Simulation summary

With DFT-r2SCAN, we obtain for SnSi11 (C222) (at 12 GPa) a lattice parameter a of 2.606 Å, a cell parameter along the b axis of 6.691 Å, a c of 20.38 Å, a D_calc of 3.996 g/cm^3, a mean nearest-neighbour distance of 2.429 Å and a d_min(Sn–first shell) of 2.606 Å. In experiments on Nb3Pt (Pm-3n) at ambient pressure, a = 5.153 Å and the density is 11.5 g/cm³. Calculations on A15 Nb3Pt (at 2 GPa) with DFT-PBEsol yield a lattice parameter a of 5.112 Å, a D_calc of 11.78 g/cm^3, a mean nearest-neighbour distance of 2.631 Å, a d_min(Pt–first shell) of 2.858 Å, a longest Pt–neighbour distance in the first coordination sphere of 2.858 Å and a volumetric strain of -0.874 %. With rev-vdW-DF2, we obtain for Sn2Si4C3Ge3 (P3m1) (+2.4% biaxial strain in the (0001) plane) a lattice parameter a of 3.468 Å, a c of 20.98 Å, a D_calc of 4.588 g/cm^3, a mean nearest-neighbour distance of 2.181 Å, a longest Ge–neighbour distance in the first coordination sphere of 2.457 Å and a strain component in the direction normal to (0001) of -0.721 %. Calculations on CoPd6Si (P4/mmm) with DFT (LDA) yield a lattice parameter a of 3.810 Å, a c of 7.442 Å, a D_calc of 11.15 g/cm^3 and a mean nearest-neighbour distance of 2.659 Å. With DFT-PBE, we obtain for Ti13Cr8Al9 (R3m) a lattice parameter a of 8.733 Å and a c of 21.32 Å. Calculations on DyMn6GaGe5 (P-6m2) with DFT-PBE yield a lattice parameter a of 5.160 Å and a c of 8.210 Å. Calculations on In3NSb2 (Immm) with rev-vdW-DF2 yield a lattice parameter a of 3.282 Å, a cell parameter along the b axis of 5.357 Å, a c of 15.96 Å, a D_calc of 7.123 g/cm^3 and a mean nearest-neighbour distance of 2.586 Å. Calculations on HgCr2Al2O7 (C2/c) with PBE+U yield a lattice parameter a of 13.66 Å, a cell parameter along the b axis of 9.203 Å, a c of 5.495 Å and an angle between the a and c axes of the conventional cell of 104.7 °.